2H-aluminum nitride, yttrium-on-aluminum substitution (YAl), charge +1, spin 1/2, about Cs symmetry, nucleus: Al with 4 N at 1.86 to 1.90 Å, 5.27 Å from the atom with the most spin, mean of 2 alike
functional: DFT-HSE06
remark: the isotropic part lacks core polarization
a_iso(²⁷Al): 2.38 MHz
axial part b of the aluminum-27 hyperfine interaction (A∥ = A_iso + 2b): 0.16 MHz

α-alumina, hafnium–silicon defect pair (HfAl–SiAl), charge -1, spin 1/2, about C3 symmetry, nucleus: Al with 6 O at 1.85 to 1.98 Å, 4.69 Å from the atom with the most spin, mean of 3 alike
functional: r2SCAN on HSE06 geometries
remark: this charge is never the stable one; the isotropic part lacks core polarization
a_iso(²⁷Al): 8.63 MHz
axial part b of the aluminum-27 hyperfine interaction (A∥ = A_iso + 2b): 0.47 MHz